{"formula": "AuAg4In3", "sg": "P-6m2", "xc": "DFT-PBEsol", "volume per atom [Å³ per atom]": 19.6}